{"compound": "CaSr2B6O12", "space_group": "#148", "method": "r2SCAN meta-GGA", "electron effective mass m* [m_e]": 0.55}
{"compound": "TaPb2ScO6", "space_group": "#123", "system": "at a pressure of 16 GPa", "method": "vdW-DF-cx", "remark": "doubtful", "electron effective mass m* [m_e]": 0.41}
{"compound": "AlAgSTe", "space_group": "#5", "system": "C2 configuration", "method": "mBJ", "electron effective mass m* [m_e]": 0.26}
{"compound": "CsCl-type BaS", "system": "at a pressure of 1.5 GPa", "method": "DFT-LDA", "electron effective mass m* [m_e]": 0.34}
{"compound": "HfAc2N2Te2", "space_group": "#139", "method": "WC", "remark": "doubtful", "electron effective mass m* [m_e]": 0.29}
{"compound": "C24H56BiI9N4", "space_group": "#2", "method": "DFT (PBEsol)", "remark": "doubtful: the cell isn't fully relaxed", "electron effective mass m* [m_e]": 4.29}
{"compound": "ZrVSi2O7", "space_group": "C2", "system": "spins ferromagnetic", "method": "revTPSS", "electron effective mass m* [m_e]": 1.93}
{"compound": "PbCd3S3Se", "space_group": "#38", "method": "HSE06 hybrid DFT", "electron effective mass m* [m_e]": 0.24}
{"compound": "SnCs2BrI3", "space_group": "#107", "method": "DFT (PBEsol)", "electron effective mass m* [m_e]": 0.15}
{"compound": "OsCsF6", "space_group": "#166", "method": "DFT (PBEsol)", "remark": "doubtful: two programs disagree under PBEsol", "electron effective mass m* [m_e]": 4.92}
{"compound": "C3H12GaN", "space_group": "#160", "system": "at a pressure of 2 GPa", "method": "r2SCAN+D3(BJ)", "remark": "doubtful", "electron effective mass m* [m_e]": 1.78}
{"compound": "ordered Ga0.8Al0.2Sb", "space_group": "#8", "method": "LAK", "electron effective mass m* [m_e]": 0.05}